Calculated properties

compound; space group; system; method; result
indium titanium oxide (In2Ti2O7); C2/m; -2% biaxial strain parallel to (001); HLE17; calculated smallest direct gap 3.492 eV
Hg4MgSe4Te; Imm2; -; HSE06; calculated smallest direct gap 0.337 eV
barium calcium hafnium sulfide (Ba3CaHf2S8); P-3m1; -; LDA; calculated smallest direct gap 2.089 eV
mercury tantalum oxide (HgTa2O6); P4_2/mnm; -; HSE06; calculated smallest direct gap 3.961 eV
barium scandium oxide (Ba2Sc2O5); Pbam; under 2 GPa pressure; HSE06; "calculated smallest direct gap 4.399 eV; median optical transition energy 10.24 eV"
CdBiAsO5; P-1; -; PBEsol; calculated smallest direct gap 3.135 eV
C20H14S2; P21/c; at 1 GPa; HSE06+D3; calculated smallest direct gap 1.716 eV
cesium lanthanum yttrium oxide (Cs2LaYO4); P2/m; -; SCAN0; "calculated smallest direct gap 4.630 eV; median optical transition energy 11.77 eV"
indium tantalum oxide (InTaO4); Cmc2_1; -; r²SCAN; calculated smallest direct gap 2.958 eV
MgAl2O4; Cmcm; +3.6% biaxial strain in the (001) plane, other dimensions held; HSE06; calculated smallest direct gap 6.307 eV
barium bismuth copper telluride (BaBiCuTe3); Cmcm; -; HSE06; "calculated smallest direct gap 1.594 eV; median optical transition energy 3.761 eV"
In2CS; I-42d; uniaxial strain ε = +1.5% along [110]; GLLB-SC; calculated smallest direct gap 1.261 eV
calcium vanadium oxide (CaV2O6); C2/m; uniaxial strain ε = -1% along [010]; HSE06; "calculated smallest direct gap 4.648 eV; strain energy per atom 0.756 meV atom⁻¹; stress along the uniaxial loading direction (positive for tension) -1.478 GPa"
2H-YCuO2; P6_3/mmc; -2.4% biaxial strain parallel to (10-10); evGW0@r²SCAN; calculated smallest direct gap 3.903 eV
strontium bismuth iodide (Sr2BiI); R-3m; -; CAM-B3LYP; calculated smallest direct gap 4.108 eV
YAgSe2; C2/m; -1.5% biaxial strain in the (100) plane; HSE06; calculated smallest direct gap 2.521 eV